Computed values

Formula & Case & Functional & Remark & Result \\
\hline
splitting of CH3OH* into CH3* and OH* on the (110) face of molybdenum with preadsorbed iodine at 6.2 × 10¹⁴ cm⁻² & 1.12 nm² cell & optB88-vdW//rev-vdW-DF2 & the same calculation in rev-vdW-DF2 missed its lab check on clean surfaces' barriers; only an estimate, as no saddle converged & forward barrier Ea,fwd, referenced to the adsorbed reactant 1.07 eV; reverse activation energy relative to the separately adsorbed products 2.24 eV; transition-state energy referenced to the vapour-phase reactant 0.49 eV; coverage-induced shift of the transition-state energy from its clean-surface value, both relative to the gas phase 0.34 eV \\
reaction Ru(dmbd)(CO)2* → Ru(dmbd)(CO)* + CO* on Al/Ru-terminated RuAl(110) & dmbd: 2,3-dimethylbutadiene & optB88-vdW//rev-vdW-DF2 & the same calculation in rev-vdW-DF2 missed its lab check & forward barrier Ea,fwd, referenced to the adsorbed reactant 0.25 eV \\
the reaction CH3CH(CH3)OH* → CH3C(CH3)OH* + H* on Ru(0001) precovered with 5.9 Cl per nm² & 1.02 nm² cell & RPBE//rev-vdW-DF2 & the barrier may be too high, as the path starts above the reactants' lowest state; the barrier may be too low, as DFT didn't follow the whole path & forward barrier Ea,fwd, referenced to the adsorbed reactant 1.36 eV; transition-state energy referenced to the vapour-phase reactant 1.43 eV \\
reaction Ni(CH2CHCH2)2* → Ni(CH2CHCH2)(CH2CCH2)* + H* on Ni-terminated δ-Ni2Si(100) (axes b < a < c) precovered with 7.6 H per nm² & 1.05 nm² cell & rev-vdW-DF2 & this method missed its lab check on clean surfaces' barriers; the layer rearranges into a higher form than its reference, and a lower one may exist; the barrier may be too low, as DFT didn't follow the whole path & forward barrier Ea,fwd, referenced to the adsorbed reactant 1.00 eV; transition-state energy referenced to the vapour-phase reactant -1.38 eV \\
elementary step SiH3N(CH3)2* → N(CH3)2* + SiH3* on NiSi(111) (Ni/Si termination) precovered with 1.3 N,N'-diisopropylacetamidinate per nm² & 1.54 nm² cell, iPr-amd: N,N'-diisopropylacetamidinate & RPBE//rev-vdW-DF2 & an adsorbed state may be short-lived; only an estimate, as no saddle converged; the reactant is unbound in this method, so this means little & forward barrier Ea,fwd, referenced to the adsorbed reactant 0.21 eV \\
the reaction Rh(acac)(cod)* → Rh(CH3C(O)CHC(CH2)O)(cod)* + H* on Rh(111) precovered with 15.9 Zn per nm² & 1.57 nm² cell, acac: acetylacetonate, cod: 1,5-cyclooctadiene & r2SCAN+rVV10//rev-vdW-DF2 & the same calculation in rev-vdW-DF2 missed its lab check on clean surfaces' barriers; the slab's lower magnetic state isn't used & forward barrier Ea,fwd, referenced to the adsorbed reactant 1.16 eV; transition-state energy referenced to the vapour-phase reactant 0.12 eV \\
reaction Ir(Me-amd)(CO)2* → Ir(Me-amd)(CO)* + CO* on Ir(111) precovered with 11.2 Al per nm² & 1.61 nm² cell, Me-amd: N,N'-dimethylacetamidinate & RPBE//rev-vdW-DF2 & the surface itself rearranges; an adsorbed state may be short-lived; the barrier may be far too high, as the path may not begin at the reactant's lowest pose; the search may have missed a lower arrangement of the layer & forward barrier Ea,fwd, referenced to the adsorbed reactant 1.65 eV \\
the reaction CH2OH* → CHOH* + H* on Si-terminated HfSi(210) (axes b < c < a) & - & optB88-vdW//rev-vdW-DF2 & the same calculation in rev-vdW-DF2 missed its lab check & forward barrier Ea,fwd, referenced to the adsorbed reactant 0.87 eV \\
reaction CCHCHC* → CHCHC* + C* on Si-terminated hexagonal MoSi2(10-11) & - & r2SCAN+rVV10//rev-vdW-DF2 & the same calculation in rev-vdW-DF2 missed its lab check & forward barrier Ea,fwd, referenced to the adsorbed reactant 1.35 eV \\
the reaction Co(acac)2* → Co(acac)* + acac* on Co/Si-terminated CoSi(100) precovered with 1.9 acac per nm² & 1.56 nm² cell, acac: acetylacetonate & RPBE//rev-vdW-DF2 & a lower path may have been missed; only an estimate, as no saddle converged; the reactant is unbound in this method, so this means little & forward barrier Ea,fwd, referenced to the adsorbed reactant 3.12 eV \\
SiCl3F(ads) → SiCl3(ads) + F(ads) on clean Si-terminated ZrSi2(021), axes c < a < b & - & RPBE//rev-vdW-DF2 & a lower path, on which other bonds change too, may exist; DFT didn't follow the whole path; the reactant is unbound in this method, so this means little & forward barrier Ea,fwd, referenced to the adsorbed reactant 1.20 eV \\
Al(CH3)2Cl2* dissociating to Al(CH3)Cl2* + CH3* on Al/Cu-terminated η2 CuAl(001) in the b < c < a axis convention & - & RPBE//rev-vdW-DF2 & - & forward barrier Ea,fwd, referenced to the adsorbed reactant 0.65 eV \\
reaction NiCp(NO)* → Ni(cyclo[CCHCHCHCH])(NO)* + H* on Al-terminated NiAl(100) & - & optB88-vdW//rev-vdW-DF2 & the same calculation in rev-vdW-DF2 missed its lab check; an adsorbate's ring lies on the surface, and has nearly left its metal; it probably has a faster way to split & forward barrier Ea,fwd, referenced to the adsorbed reactant 1.20 eV \\
the reaction cyclo[CH(SiCl2)CHCHCHCH]* → cyclo[CH(SiCl)CHCHCHCH]* + Cl* on Si/Ti-terminated C54-TiSi2(131) (axes a < b < c) & - & RPBE//rev-vdW-DF2 & the saddle has no imaginary mode on a rigid slab; the barrier may be too low, as DFT didn't follow the whole path & forward barrier Ea,fwd, referenced to the adsorbed reactant 0.11 eV \\
reaction Al(Me-amd)(CH3)* → Al(CH3)* + Me-amd* on Al/Cu-terminated θ-CuAl2(101) & Me-amd: N,N'-dimethylacetamidinate & rev-vdW-DF2 & this method missed its lab check & forward barrier Ea,fwd, referenced to the adsorbed reactant 0.45 eV \\
reaction AlH2(N(CH3)3)* → AlH(N(CH3)3)* + H* on Al-terminated D023-ZrAl3(110) & - & optB88-vdW//rev-vdW-DF2 & the same calculation in rev-vdW-DF2 missed its lab check & forward barrier Ea,fwd, referenced to the adsorbed reactant 0.37 eV \\